At the hybrid DFT (HSE06) level, scandium incorporated on the hafnium sublattice (Sc_{Hf}) in o-HfO2 (Pca2_1) (remark: not checked against measurements) shows a most positive stable charge state of 1 e and a lowest charge state that is stable of -1 e.
According to a collision-limit estimate on ωB97M(2)//PBE0-D3(BJ) with Lindemann falloff, the gas-phase reaction ZnI2 → ZnI + I (remark: not checked against measurements) has a log10(k_max / s⁻¹) at 300 °C in 100 Pa N2, with k_max an upper bound on the rate constant of -17.3.
According to LAK on r2SCAN geometries, an O atom (bonded to 1 In and 2 Zn; 3.84 Å from the defect) at interstitial H (charge -1; as a hydroxyl; nearest metals Zn at 2.5 Å, Zn at 2.6 Å, Zn at 2.7 Å, In at 2.8 Å and Zn at 3.0 Å) in amorphous In-Zn-O with In:Zn = 1:1 (remark: such values missed their lab check; a learned potential made the glass; it may ionize in a larger cell; metals trap two of the electrons, and in HSE06 such forms are almost never as stable as charge +1; includes a lasting rearrangement of the glass) has a NQCC C_Q for ¹⁷O of 2.88 MHz.
According to DFT (r2SCAN), an Mo atom inserted into amorphous Ta36Si14N50 (relaxed from the largest voids, mean over sites) (remark: this method missed its lab check; a learned potential made the glass; the electronic state varies in some hops; the glass settled further at some sites; single hops understate the barrier to diffusion) has an activation energy of the lowest-barrier elementary jump of 1.54 eV and a solution energy at the easiest hop's saddle against bulk Mo of 2.25 eV.